[SevenNet-l3i5 (machine-learned potential)] hafnium zirconium niobium nitride (HfZr2NbN4) (Pmmm, No. 47): average volume per atom = 11.8 Å³/atom
[WC] intermetallic Mg2RuZn (Imm2, No. 44): density of electronic states g(E) within roughly 0.2 eV on either side of the Fermi level = 0.489 states/eV per atom, mean magnitude of the group velocity on the Fermi surface = 4.596 10⁵ m/s